Calculated properties

crystal & symmetry & system & functional & calculated band gap [eV] \\
\hline
Y2SbSe & C2/m, No. 12 & - & AM05 & 0.00 \\
K2CuGaF6 & C2/m, No. 12 & - & PBEsol+D3(BJ) & 2.87 \\
Zn4SeTe3 & Cmmm & - & DFT-r2SCAN & 0.00 \\
PtPdIn & C2/m, No. 12 & [010]–[001] shear strain: +5.4% & DFT-HSE06 & 0.00 \\